First-principles data

Zr6HfAl (P-6m2) / HSE06 / lowest optical phonon at the zone centre (negative if imaginary): 92.02 cm⁻¹
CaRhO6Br (P312) / AM05 (remark: doubtful) / mean electronic relative permittivity: 13.86 / long-wavelength refractive index (mean over directions): 3.723
CaSnTe2 (P4/mmm) / PET-MAD-S 1.6 (machine-learned potential) / bulk modulus: 42 GPa
A15 Fe, biaxially strained by +1.2% in the (001) plane / MEAM (force field) / energy relative to the unstrained cell: 3.653 meV/atom / mean in-plane stress, positive in tension: 3.981 GPa
Fe6Sn3SiGe2 (Immm) / WC / computed band gap: 0.0 eV
GaAlAsSb (Pmm2), -1.6% biaxial strain in the (001) plane / rSCAN / volume: 25 Å³ per atom
AlGa3BP5 (R3m, rhombohedral), -2.25% axial strain along [11-20] at fixed cross-section / PBEsol (remark: without LO-TO splitting) / highest zone-center phonon frequency: 709 cm⁻¹
Zr2TaC3 (Immm) / MS-B86bl / volume: 12 Å³ per atom
B2 TiCo (Pm-3m) / PBEsol+DMFT / computed band gap: 0.0 eV [measured: band gap = 0 eV (a metal, no gap)]
LuCu4In (F-43m), +3.6% biaxial strain in the (001) plane / HSE06 / lowest optical phonon at the zone centre (negative if imaginary): 94.58 cm⁻¹
NiRu2Mo (P-6m2, hexagonal), at a pressure of 3 GPa / PBEsol / density of states within about 0.2 eV of the Fermi level: 1.294 states/eV per atom / mean Fermi velocity: 3.128 10⁵ m/s / Drude plasma energy (mean over directions): 6.069 eV / Drude plasma energy (in the basal plane): 6.326 eV / Drude plasma energy (along c): 5.521 eV / resistivity times mean free path, ρλ (mean over directions): 5.622 10⁻¹⁶ Ω m²
NbWV4 (F-43m) / AM05 / density of states within about 0.2 eV of the Fermi level: 0.537 states/eV per atom
HfAg3NaS4 (P-43m, cubic), shear strain of +2.25% between the [001] and [110] directions / r2SCAN / energy relative to the unstrained cell: 0.355 meV/atom / shear stress: 0.200 GPa
GeS2 (P2_1/c, monoclinic) / r2SCAN+D3(BJ) / density: 3.121 g/cm³ / mean distance to the nearest neighbour: 2.221 Å / lattice constant a: 6.122 Å / lattice constant b: 8.130 Å / lattice constant c: 5.978 Å / β of the conventional cell: 102.0 ° [measured: GeS2 (orthorhombic, Fdd2): density = 3.01 g/cm³ (298 K)]
HfTaSi2C4 (P3m1) / WC / density of states within about 0.2 eV of the Fermi level: 0.262 states/eV per atom
GaInAsP (P-4m2, tetragonal), -1.5% [001] uniaxial strain / HSE06 / lattice constant a: 4.105 Å / lattice constant c: 11.46 Å / density: 4.998 g/cm³ / mean distance to the nearest neighbour: 2.475 Å / shortest distance from P to its first shell of neighbours: 2.414 Å / longest distance from P to its first shell of neighbours: 2.541 Å
Zn2SnGeN4 (I-4) / B3LYP / bulk modulus: 154 GPa
BiCdSbF8 (Cm, monoclinic) / DD-RSH-CAM / computed band gap: 7.6 eV
ZrTe2 (R-3m, rhombohedral), biaxially strained by +0.5% in the (0001) plane / LDA (remark: without LO-TO splitting) / highest zone-center phonon frequency: 216 cm⁻¹
Pd9AlMn2 (P-3m1, trigonal) / LDA (remark: doubtful: it includes the strain energy of another functional's geometry) / energy of mixing from MnPd3 and AlPd3 in the Pm-3m structure: -4.796 meV/atom
FeIr4 (R-3m) / r2SCAN / lowest optical phonon at the zone centre (negative if imaginary): 59.62 cm⁻¹
Co4NbTa3Si4 (P-43m, cubic) / r2SCAN (remark: doubtful) / hole mass (harmonic mean over directions): 0.634 m_e
AuCs4HCl2 (P2/m, monoclinic), +1.5% axial strain along [010] at fixed cross-section / r2SCAN / energy relative to the unstrained cell: 0.527 meV/atom / uniaxial stress, positive in tension: 0.261 GPa
AlPtGe (F-43m, cubic) / r2SCAN / lattice constant a: 5.926 Å / density: 9.405 g/cm³ / mean distance to the nearest neighbour: 2.566 Å / mean distance from Al to its 4 nearest neighbours: 2.566 Å